DFT results

According to r2SCAN, Mg2MnNi2 [Immm] has an ε″ (interband, 0.5 eV) of 45, an ε″ (interband, 0.75 eV) of 37, an ε″ (interband, 1 eV) of 35, an ε″ (interband, 1.25 eV) of 27, an ε″ (interband, 1.5 eV) of 21 and an ε″ (interband, 2 eV) of 17.

At the r2SCAN level, BaLa2Ga6 [P6/mmm] shows a closest Ga–Ga contact distance of 2.44 Å, a closest La–Ga contact distance of 3.41 Å and a closest Ba–Ga contact distance of 3.45 Å.

According to r2SCAN, Co8Au [I4/mmm] has an electronic density of states at the Fermi level N(E_F) of 0.64 per eV per atom.

According to r2SCAN, Na2MnPuS4 [P2/m] has a barycentre of the filled part of the S 3p band referenced to the valence band edge E_v of -2.56 eV.

At the r2SCAN level, LaFe3Al2 [P6/mmm] shows a rigidity modulus of 59.2 GPa, an E of 147 GPa, a transverse contraction ratio of 0.24, a density ρ of 5.94 g cm⁻³, a bulk modulus −V(∂P/∂V) of 94.6 GPa and a Ranganathan–Ostoja-Starzewski anisotropy index of 0.11.

According to r²SCAN+rVV10, Cs3Al2P3 [P21/m] has a band gap pressure coefficient of -60.8 meV/GPa, a calculated ∂E_g/∂(ln V) of 1.68 eV, a calculated hydrostatic deformation potential of the lowest direct gap (dE/d ln V) of 1.68 eV and a bulk modulus −V(∂P/∂V) of 27.6 GPa.

At the r²SCAN shifted to the HSE06 gap level, InWO4Cl [C2/m] shows an E_onset (direct absorption, α = 1/μm) of 5.70 eV, a calculated E_onset − E_g of 0.10 eV, an E_onset (direct absorption, α = 10/μm) of 6.00 eV, a direct-transition absorption coefficient α(589 nm) of 0.00 per μm and a limiting efficiency of a 0.5-micrometre-thick solar cell based on the direct absorption spectrum of 0.0 %.

According to r²SCAN+rVV10, NaAuSiH6 [P1] has a conduction-band mass along the layers of 0.50 m0, a density of states effective mass for electrons of 0.81 m0, an effective density of states in the conduction band at 300 K of 1.8e+19 per cm³, a ΔE to next CB of 0.67 eV, a hole mass of 1.3 m0 and a m_h* (∥ layers) of 2.7 m0.